Computed values

Na₂AgPtO₄ (P2/m) | DFT (r2SCAN) | E_hull: 30 meV per atom | E_coh: 3.77 eV per atom | D_calc: 7.05 g/cm³ | formation energy per atom including spin-orbit coupling: -1.025 eV per atom